First-principles data

At the MS-B86bl level, TlSeS (P21/c) shows an electron effective mass of 0.72 electron masses.
At the HISS level, Sc2AuIn (P4/mmm) (at 2 GPa) (remark: doubtful) shows a mean Fermi velocity of 6.925 10⁵ m/s.
At the LDA level, Y4HfZrN6 (C2/m, no. 12) (-1.2% (001) biaxial strain) shows a calculated band gap of 0.0 eV.
At the r²SCAN level, Ra2LaMoO6 (Fm-3m, no. 225) (-1% (001) biaxial strain) shows a lowest optical phonon at the zone centre (negative if imaginary) of -43.78 cm⁻¹.